Calculated properties

We ran HSE06 on r2SCAN geometries on an Sn atom inserted into amorphous HfO2 (in charge state +2, EF = (E_VBM + E_CBM)/2, averaged over the most favourable site per cell) (remark: not checked against measurements; a learned potential made the glass; the glass settled further in some cells) and found that its E_sol (ref. free Sn atom) is -2.46 eV.
We ran DFT-r2SCAN on interstitial S (S_i) diffusion in orthorhombic ZrSi2 in Cmcm, orthorhombic (S displacing Si from its lattice site at rest, top saddle point for migration within (010), 4 Si + 3 Zr neighbours, Si host atoms off their ideal sites) and found that its d_min(S-Si) is 2.28 Å, its d_min(S-Zr) is 2.71 Å and its d(S–V_Si) with the vacancy at the nearest ideal Si site is 0.23 Å.
We ran DFT-r2SCAN on O-deficient site (V_O) with added S close to the a-Al2O3/a-InGaZnO4 interface (0.2 Å from interface 1 on the amorphous InGaZnO4 side) (remark: one site in one model; shallow levels aren't counted; the passivant doesn't stay bonded at the defect; the defect moves or rebonds away from this site; includes a wider rearrangement of the stack; a more oxidized form may be more stable; its depth differs with its charge) and found that its stable charge state at the a-InGaZnO4 VBM is 6 e.
We ran optB88-vdW//rev-vdW-DF2 on the reaction Ti(C6H6)2* → Ti(cyclo[CCHCHCHCHCH])(C6H6)* + H* on Si/Ti-terminated Ti5Si3(0001) (remark: the same calculation in rev-vdW-DF2 missed its lab check; the program warned about an electronic state) and found that its transition-state energy relative to the adsorbed reactant is 0.21 eV and its transition-state energy relative to the gas-phase reactant is -2.30 eV.
When SiH2SiH2 on Si-terminated Mo3Si(110) with 4.4 Cl atoms per nm² preadsorbed (slab cell with a surface area of 1.35 nm²) is calculated with rev-vdW-DF2 (remark: this method missed its lab check on clean surfaces), the E_form using SiH4 gas and H2 gas as references is -2.01 eV and the shift in adsorption energy vs. the clean surface (positive if weaker) is -0.16 eV.
When an O atom (of a hydroxyl; neighbours Ga at 1.85 Å (which has 4 O), Ga at 1.93 Å (5 O); H at 1.021 Å; 1.02 Å from the defect) at interstitial H (charge +1; as a hydroxyl; nearest metals Ga at 2.3 Å, Ga at 2.3 Å, Ga at 2.5 Å, Ga at 2.5 Å and Ga at 3.1 Å) in amorphous Ga2O3 is calculated with DFT-r2SCAN (remark: not checked against measurements; a learned potential made the glass; without the cell's charged background, about 0.2 eV higher per unit of positive charge; with the core hole its sign may differ), the initial-state contribution to the O 1s binding energy shift from the average over O atoms in the defect-free film is 0.31 eV and the ΔEB(O 1s, initial state) with respect to the same site in the defect-free cell is 0.83 eV.
We ran r2SCAN+rVV10 on a C atom (bonded to H, C and 2 Co, and to Ti of the surface) of intact adsorbed dicobalt hexacarbonyl tert-butylacetylene on bare C54-phase TiSi2(001) (adsorbate coverage of 0.64 per nm²) (remark: the thin slab distorts; the surface is metastable, as it has a lower form; partly dissociated, with a bond stretched by over 18%) and found that its bond distance R(C–H) is 1.13 Å, its bond length d(C-C) is 1.35 Å, its shortest C–Co bond length is 1.96 Å, its largest bonded C–Co distance is 1.98 Å, its C–Ti bond length to the surface is 2.04 Å and its height relative to the topmost heavy atom of the surface before adsorption is 2.0 Å.
When a Si atom (bonded to 4 O at 1.56 to 1.66 Å; 3.5 Å from the defect's centre; 0.9 Å into the amorphous SiO2 from the interface) at an O vacancy with 2 Al in place of Hf and Zr beside it (charge +2; 1.2 Å into the orthorhombic Hf0.5Zr0.5O2 from the interface) in a stack of o-Hf0.5Zr0.5O2(100) on a-SiO2 is calculated with r2SCAN ΔSCF on HSE06 geometries (remark: atoms' shifts narrowly missed their lab check; one small model of the interface; the alloy is an ordered stand-in; the frozen core made Si's shifts 12% too large in test molecules), the ΔEB(Si 2p) referenced to the average line position inside the a-SiO2 layer without the defect is 0.49 eV.
We ran PBEsol on HSE06 geometries on Ag on Zn's site next to a vacancy of Zn in wurtzite ZnO in P63mc (charge 0, spin 1/2, about Cs symmetry, nucleus: Zn with 4 O at 1.97 to 1.98 Å, 2.99 Å from the atom with the most spin) (remark: not a gapped ground state in this method; the isotropic part lacks core polarization) and found that its ⁶⁷Zn Fermi contact parameter a is -3.70 MHz and its Zn-67 anisotropic HFCC A_dip (A∥ = A_iso + 2A_dip) is -0.01 MHz.
We ran r2SCAN+rVV10 on a single B adatom on bare NiSi(010), in the setting Pnma, whose b is the shortest axis (remark: not checked against measurements; it lies within the top layers, so is no ordinary adatom; probably depends on the cell's size; the thin slab distorts; the surface is metastable, as it has a lower form) and found that its E_ads (vs. isolated atom, negative = bound) is -6.042 eV.
When one HF molecule in GeS2 with an amorphous structure is calculated with transition-state theory on rev-vdW-DF2 on r2SCAN+rVV10 geometries (remark: not checked against measurements; a learned potential made the glass; uncertain by an order of magnitude or more; a real film may be far more permeable), the log10 permeability in mol/(m s Pa) at 200 °C (dilute-gas limit, median of 5 cells) is -15.0 and the log10 permeability in mol/(m s Pa) at 400 °C (dilute-gas limit, median of 5 cells) is -14.9.
We ran DFT-HSE06 on substitutional Ni on the Ti site in rutile TiO2 in P42/mnm, tetragonal (charge +1, spin 1/2, about C1 symmetry, nucleus: Ni with 6 O at 1.85 to 1.89 Å, part of the defect, 1.85 Å from the atom with the most spin) (remark: transition-metal guests' couplings missed their lab check; this charge is never the stable one; the ground state is unsure) and found that its ⁶¹Ni principal hyperfine coupling constant of smallest magnitude is 14.8 MHz, its intermediate-magnitude principal value of the ⁶¹Ni hyperfine tensor is 18.9 MHz, its principal component of A(⁶¹Ni) with the largest absolute value is 21.0 MHz and its ⁶¹Ni core-polarisation contact hyperfine term is -2.52 MHz.
When anion-doped polar o-Hf0.5Zr0.5O2 with 1.56% of the anion sites occupied by C and 1.56% of the O sites vacant as charge compensation (zero stress, single Hf16Zr16CO62 SQS, lowest-energy unconstrained switching path found, 32 f.u. reversed) is calculated with DFT (LDA) (remark: not checked against measurements), the ΔEsw (switching barrier) is 26.6 meV per formula unit.
We ran PBEsol on r2SCAN geometries on substitutional Y on the Os site in cubic OsAl in Pm-3m, cubic (remark: not checked against measurements) and found that its heat of solution of yttrium (references: bulk Y and bulk Os) is 1.30 eV.
When F⁻ cleavage of Si-C in SiF3-CH2Cl(aq), a cluster model of a low-κ film as made or after plasma (3 extra explicit H2O, [etchant] = 1 M, associative pathway) is calculated with LC-ωPBE-D3(BJ)/SMD//B3LYP-D4 (remark: this method missed its lab check; the change with temperature is unreliable), the lg(k/s⁻¹) per bond from Eyring theory at 80 °C and c(etchant) = 1 mol/L is -4.7.
When an N atom (bonded to 2 C and Zr; accepting an H bond from N; one of 4 alike) of intact adsorbed Zr(NMe2)4 on Si(100)-(2×1), with one NH2 and one H on each dimer, and every NH2 on the same side of the row (coverage 0.85 per nm²) is calculated with r2SCAN ΔSCF on r2SCAN+rVV10 geometries (remark: its lab check passed, but had no case like this), the binding energy Eb of the nitrogen 1s level with respect to the vacuum level of the surface without adsorbates (calibrated to one measured line) is 401.56 eV.
When the reaction As-Se + H2 → As-H + H-Se of one molecule with one As-Se bond in As2Se3 with an amorphous structure (at one 2.46 Å bond picked as typical, with the attacked As bonded to 3 Se, and the leaving Se to 1 Se and 1 As at an angle of 108° to the bond, at the transition state) is calculated with r2SCAN+rVV10 (remark: a learned potential made the glass; other bonds change too), the partial charge of the attacked arsenic from Bader analysis is 0.70 e, the Bader effective charge of the departing Se atom is -0.28 e, the QTAIM charge of the molecule's attacking H atom is -0.18 e and the Bader charge q(H) of the transferred atom is 0.12 e.
When the gas-phase ion-pair dissociation e⁻ + TiCl3(O2CH) → TiCl2(O2CH)⁺ + Cl⁻ + e⁻ is calculated with CCSD(T)//ωB97X-D3(BJ) (remark: not checked against measurements; some of this molecule's thresholds have a large triples correction), the Eth (thermochemical, 0 K) is 8.04 eV.
When an N atom (in C9H24N3Zr; bonded to 2 C and Zr, and to Ti of the surface; one of 2 alike) of the adsorbed product of the step Zr(NEtMe)4 → Zr(NEtMe)3* + NEtMe* on bare TiN(100) (coverage 0.86 per nm²) is calculated with r2SCAN on r2SCAN+rVV10 geometries (remark: the product may have lower forms), the Bader effective charge of nitrogen in the ground state is -1.28 e and the spread of the N 1s initial-state shifts across like atoms (highest minus lowest) is 0.06 eV.
When an In atom (with a share of the trapped electrons; neighbours O at 2.11, 2.13, 2.15, 2.56 and 2.64 Å; nearest metal Ga at 2.71 Å; 1.66 Å from the defect) at an O vacancy (charge 0; the missing O was bonded to 1 In and 2 Ga; nearest metals Ga at 1.6 Å, In at 1.7 Å, Ga at 1.9 Å, Ga at 3.0 Å and Ga at 3.4 Å) in amorphous In-Ga oxide (In:Ga = 1:2) is calculated with HSE06 on r2SCAN geometries (remark: such values missed their lab check, which had only other elements; a learned potential made the glass), the ¹¹⁵In quadrupolar coupling constant C_Q is 225 MHz and the asymmetry ηQ of the quadrupole coupling tensor is 0.79.
We ran scalar-relativistic Hartree-Fock on an isolated pair of neutral Ta and Hg atoms (lowest electronic state found, classical scattering by the repulsive part of the potential, by centre-of-mass energy) (remark: not checked against measurements) and found that its diffusion cross section at 100 eV is 5.73 Å², its diffusion cross section at 300 eV is 3.74 Å², its diffusion cross section at 1000 eV is 2.23 Å² and its diffusion cross section at 3000 eV is 1.31 Å².
When Re on Al's site in alpha-Al2O3 in R-3c (in its lowest form at each charge) is calculated with DFT-HSE06 (remark: the supercell may bias an open shell's anisotropy; not checked against measurements), the dE_f/dε for biaxial strain in the (001) plane, tension positive, q = 0 is -216 meV/%, the strain derivative of the defect formation energy for uniaxial stress along [100] (tensile strain positive), charge state 0, minimum over defect orientations is -82 meV/% and the strain sensitivity of the defect formation energy under [100] uniaxial tensile stress, signed maximum over orientations (q = 0) is -66 meV/%.
We ran HSE06 ΔSCF on an Al atom (bonded to 1 F at 1.77 Å, 4 O at 1.94 to 2.29 Å and 1 As at 2.58 Å; bonded to the added F; 1.3 Å into the amorphous Al2O3 from the interface) at an As dangling bond (backed by one Al, one Ga and one In) with added F (charge -2; 0.1 Å into the In0.5Ga0.5As from the interface) in a stack of Al2O3/As-terminated In0.5Ga0.5As(001) (remark: atoms' shifts narrowly missed their lab check; one small model of the interface; the alloy is an ordered stand-in; the passivant doesn't stay bonded at the defect; the defect has rebonded away from its first site; the frozen core made Al's shifts 12% off in test molecules) and found that its ΔEB(Al 2p) relative to the same atom in the defect-free system is -0.70 eV.
When the gas-phase addition Ta((CH3)3CN)(N(CH3)2)3 + SiH4 → Ta((CH3)3CNH)(N(CH3)2)3(SiH3) is calculated with transition-state theory with Eckart tunneling on r2SCAN-D4//ωB97X-D3(BJ) (remark: not checked against measurements; may be far slower at low pressure), the log10 rate constant (cm3 molecule-1 s-1, 100 °C, high-P limit) is -26.5, the log10 rate constant (cm3 molecule-1 s-1, 200 °C, high-P limit) is -23.8, the log10 rate constant (cm3 molecule-1 s-1, 300 °C, high-P limit) is -21.9 and the log10 rate constant (cm3 molecule-1 s-1, 400 °C, high-P limit) is -20.6.